Compound; Symmetry; Theory; Result
Cs5PuO6; C2/m, no. 12; r2SCAN; "electron effective mass along b 20 m_e; electron eff. mass (15° off the (100) normal) 21 m_e; effective mass mn* for electrons 15° away from the c axis 31 m_e"
CuCrO2; C2/m; r2SCAN+U; "electron m* at 9° relative to [10−1] 0.72 m_e; me* along [101] 1.0 m_e; electron effective mass along b 1.4 m_e"
Ca2Fe7O11; C2/m, no. 12; r2SCAN+U; "electron effective mass along b 1.0 m_e; electron effective mass me* along the a direction 18 m_e"
Fr4CdNi3F12; R-3m, no. 166; r2SCAN+U; "in-plane electron effective mass m*ab 0.98 m_e; me*[001] 0.93 m_e"
LaScO3; P6_3/mmc, no. 194; r2SCAN; "in-plane electron effective mass m*ab 0.70 m_e; me*[001] 31 m_e"
CsCuCo2Cl8; R-3; r2SCAN+U+rVV10; "in-plane electron effective mass m*ab 3.4 m_e; me*[001] 14 m_e"
cotunnite-type MgH2; -; r2SCAN; "electron effective mass along b 0.33 m_e; me*[001] 0.56 m_e; electron effective mass me* along the a direction 0.75 m_e"
Sb2TeSe2; R3m, no. 160; r2SCAN+rVV10; "in-plane electron effective mass m*ab 0.34 m_e; me*[001] 0.50 m_e"
Cs2Ag2PbBr6; C2/m, no. 12; r2SCAN+rVV10; "electron effective mass along b 0.35 m_e; effective electron mass along c* 0.36 m_e; electron effective mass me* along the a direction 0.48 m_e"
Cs3Cr2I9; P6_3/mmc, no. 194; r2SCAN+U+rVV10; "in-plane electron effective mass m*ab 2.3 m_e; me*[001] 1.7 m_e"
MnScInBr6; P312, no. 149; r2SCAN+U+rVV10; "in-plane electron effective mass m*ab 5.0 m_e; me*[001] 3.8 m_e"
CsK2MgF5; Immm, no. 71; r2SCAN; "me*[001] 0.53 m_e; electron effective mass me* along the a direction 0.65 m_e; electron effective mass along b 0.66 m_e"
C5H7N5O6; P-1, no. 2; r2SCAN+rVV10; "electron m* at 11° relative to [1−11] 1.3 m_e; electron eff. mass (14° off the (100) normal) 1.7 m_e; electron effective mass at 16° from the b axis 4.0 m_e"
PdGeF6; R-3; r2SCAN; in-plane electron effective mass m*ab 15 m_e
BP4S3Br3; P21/m; r2SCAN+rVV10; "effective mass mn* for electrons 3° away from the c axis 1.6 m_e; electron effective mass along b 3.4 m_e; electron eff. mass (3° off the (100) normal) 5.7 m_e"
RbKSnSe2S; P-1, no. 2; r2SCAN+rVV10; "electron m* at 15° relative to [01−1] 0.38 m_e; electron m* at 20° relative to [1−1−1] 0.45 m_e; electron m* at 15° relative to [101] 0.55 m_e"
Ba3ThZr2O9; P-3m1, no. 164; r2SCAN; "in-plane electron effective mass m*ab 0.70 m_e; me*[001] 0.69 m_e"
Gd2IrO6; P2_12_12_1, no. 19; r2SCAN; "electron effective mass me* along the a direction 16 m_e; electron effective mass along b 19 m_e; me*[001] 32 m_e"
CeCr3(BO3)4; R32, no. 155; r2SCAN+U; "in-plane electron effective mass m*ab 3.5 m_e; me*[001] 4.7 m_e"
NaScIn2Br6; R3; r2SCAN+rVV10; "in-plane electron effective mass m*ab 5.3 m_e; me*[001] 3.3 m_e"
C12H16CdN2O8; C2/m, no. 12; r2SCAN+rVV10; "electron eff. mass (3° off the (100) normal) 2.4 m_e; electron effective mass along b 2.9 m_e; effective mass mn* for electrons 3° away from the c axis 3.6 m_e"
C9H15NO; P2_1, no. 4; r2SCAN+rVV10; "electron effective mass along b 1.6 m_e; electron effective mass me* along the a direction 3.6 m_e; effective electron mass along c* 25 m_e"
CsPrW2O8; C2/c, no. 15; r2SCAN; "electron eff. mass (6° off the (100) normal) 2.7 m_e; effective mass mn* for electrons 6° away from the c axis 3.1 m_e; electron effective mass along b 12 m_e"
NaMoO2(AsO4); Pca2_1, no. 29; r2SCAN; "electron effective mass along b 1.8 m_e; me*[001] 5.8 m_e; electron effective mass me* along the a direction 11 m_e"
Ca2RhF8; C2/m; r2SCAN; "electron m* at 5° relative to [10−1] 8.8 m_e; effective electron mass at 26° to the ab-plane normal 11 m_e; electron effective mass along b 15 m_e"
GeIrSe; P21/c; r2SCAN; "electron effective mass along b 0.33 m_e; effective electron mass at 7° to the ab-plane normal 0.49 m_e; electron effective mass in a direction tilted 7 degrees from the a axis 1.4 m_e"
KMnVS3; Cmcm, no. 63; r2SCAN; "me*[001] 0.47 m_e; electron effective mass me* along the a direction 0.87 m_e"
C18H16S2; P-1; r2SCAN+rVV10; "electron effective mass in a direction tilted 2 degrees from the a axis 3.0 m_e; effective mass mn* for electrons 9° away from the c axis 4.5 m_e; me* at 9° from the (010) plane normal 7.3 m_e"
Na4AlSbO6; C2, no. 5; r2SCAN; "electron effective mass in a direction tilted 3 degrees from the a axis 0.39 m_e; electron effective mass along b 0.40 m_e; effective electron mass at 3° to the ab-plane normal 0.50 m_e"
NbVCo2Si2; Pm; r2SCAN; "effective electron mass along c* 0.32 m_e; electron effective mass along b 0.49 m_e; electron effective mass me* along the a direction 0.50 m_e"
KLiNd2Mo4O16; C2/c, no. 15; r2SCAN; "electron effective mass along b 9.5 m_e; electron effective mass in a direction tilted 2 degrees from the a axis 13 m_e"
high-pressure clinoenstatite (MgSiO3); -; r2SCAN; "effective mass mn* for electrons 5° away from the c axis 0.40 m_e; electron effective mass along b 0.44 m_e; electron eff. mass (5° off the (100) normal) 0.46 m_e"